Computed values

Calculations on delta′-niobium nitride with r2SCAN (remark: doubtful) yield a ⟨vF⟩ of 4.196 10⁵ m/s.
Calculations on B2 AuZn (space group #221) with PBE (remark: doubtful) yield a ⟨vF⟩ of 15.23 10⁵ m/s.
Calculations on ordered PtGe0.5Si0.5 (space group #123) (fixed Ru2GeSi cell) with PBEsol (remark: doubtful) yield a ⟨vF⟩ of 10.22 10⁵ m/s.
With PBE, we obtain for L12 PdCu3 (space group #221) (starting from the Pm-3m structure) (remark: doubtful) a ⟨vF⟩ of 6.314 10⁵ m/s.
Calculations on hcp cobalt (under biaxial strain of +1% in the (0001) plane) with PBEsol (remark: doubtful) yield a ⟨vF⟩ of 3.448 10⁵ m/s and an energy relative to the unstrained structure of 2.971 meV per atom.
With AM05, we obtain for ZrN (space group P63/mmc) (remark: doubtful) a ⟨vF⟩ of 4.762 10⁵ m/s.
Calculations on LiBi (space group P4/mmm) (at 2 GPa) with PBE yield a ⟨vF⟩ of 14.42 10⁵ m/s.
With PBE, we obtain for manganese telluride (space group #194) (at 2 GPa) a ⟨vF⟩ of 3.173 10⁵ m/s and a highest spin magnetic moment among all atomic sites of 3.476 μ_B. When MnTe (NiAs type, P63/mmc) at ambient pressure is measured, the ordered moment is 5 μB (for Mn).
Calculations on ordered Si0.5Ge0.5 (space group #194) with PBE yield a ⟨vF⟩ of 11.78 10⁵ m/s and a ΔE (vs. Pmna phase) of 325.1 meV per atom.
With PBEsol, we obtain for tantalum nitride (space group #186) (at 8 GPa) (remark: doubtful) a ⟨vF⟩ of 2.949 10⁵ m/s.
With LDA, we obtain for WSi2 (space group Fm-3m) (remark: doubtful) a ⟨vF⟩ of 4.750 10⁵ m/s.
Calculations on Mg2PdZn intermetallic (space group #123) (under uniaxial strain of +1% in the [001] direction, other dimensions fixed) with PBE (remark: doubtful) yield a ⟨vF⟩ of 9.375 10⁵ m/s.
Calculations on HfZrN2 (space group P-6m2) (-3% biaxial strain in the (0001) plane, other dimensions held) with PBEsol (remark: doubtful) yield a ⟨vF⟩ of 5.090 10⁵ m/s.
Calculations on Ag2AuAl intermetallic (space group #156) (at 2.5 GPa) with r2SCAN (remark: doubtful) yield a ⟨vF⟩ of 11.63 10⁵ m/s.
Calculations on NiAgCu2 intermetallic (space group #99) with PBEsol yield a ⟨vF⟩ of 4.872 10⁵ m/s.
Calculations on rock-salt AgF (space group Fm-3m) with PBEsol yield a ⟨vF⟩ of 2.142 10⁵ m/s.
With PBEsol, we obtain for ThAu2 intermetallic (space group #191) (at 3 GPa) (remark: doubtful) a ⟨vF⟩ of 4.545 10⁵ m/s.
With MS2, we obtain for ordered Hf0.5Ti0.5N (space group #187) (remark: doubtful) a ⟨vF⟩ of 4.304 10⁵ m/s.
With MS2, we obtain for HfVN2 (space group P-6m2) (remark: doubtful) a ⟨vF⟩ of 3.345 10⁵ m/s.
With PBE, we obtain for AgIn intermetallic (space group #166) a ⟨vF⟩ of 12.10 10⁵ m/s and a ΔE (vs. P4mm phase) of -2.04 meV per atom.
Calculations on IrAl3 (space group Pmm2) with PBEsol yield a ⟨vF⟩ of 4.779 10⁵ m/s.
Calculations on ordered Zr0.5Ti0.5Si (space group #25) (at 10 GPa) with r2SCAN (remark: doubtful) yield a ⟨vF⟩ of 5.269 10⁵ m/s.
With LDA, we obtain for L12 TiPd3 a ⟨vF⟩ of 2.599 10⁵ m/s.
Calculations on cubic rhenium trioxide (space group #221) (+1.5% biaxial (110) strain at constant perpendicular cell length) with PW91 yield a ⟨vF⟩ of 8.297 10⁵ m/s.
With LDA, we obtain for silver a ⟨vF⟩ of 14.30 10⁵ m/s.
With PBE, we obtain for CrNbCN (space group #160) (+4.5% [11-20]/[1-100] shear strain) (remark: doubtful) a ⟨vF⟩ of 3.732 10⁵ m/s and a spin polarization near the Fermi level of -15.60 %.
Calculations on SnBi intermetallic (space group #225) with r2SCAN (remark: doubtful) yield a ⟨vF⟩ of 13.62 10⁵ m/s.
Calculations on hcp zirconium with r2SCAN (remark: doubtful) yield a ⟨vF⟩ of 3.527 10⁵ m/s.
With LDA (VWN), we obtain for Cu3Au-type MnNi3 (remark: doubtful) a ⟨vF⟩ of 2.041 10⁵ m/s.
With LDA, we obtain for NiFe intermetallic (space group #166) a ⟨vF⟩ of 3.359 10⁵ m/s and a highest spin magnetic moment among all atomic sites of 2.164 μ_B. As measured, Fe0.5Ni0.5 (alloy, Fm-3m) has an ordered moment of 2.6 μB (for Fe, neutron diffraction and magnetometry).
Calculations on gray antimony (Sb) (under biaxial strain of -2% in the (0001) plane) with PBEsol yield a ⟨vF⟩ of 6.496 10⁵ m/s, an energy relative to the unstrained structure of 7.156 meV per atom and a mean in-plane stress σ∥ (positive = tensile) of -1.630 GPa.
Calculations on L10 NiCu with PBE yield a ⟨vF⟩ of 2.785 10⁵ m/s, a Hill shear modulus of 62.23 GPa, a Hill-averaged Young's modulus of 166.2 GPa, a single-crystal elastic constant C11 of 271.4 GPa, a single-crystal elastic constant C12 of 89.81 GPa and a single-crystal elastic constant C13 of 144.5 GPa. Experiment gives Cu0.5Ni0.5 (alloy, Fm-3m) a Young's modulus of 200 GPa (film, homogeneous annealed foil, (111) texture, in-plane, microtensile test).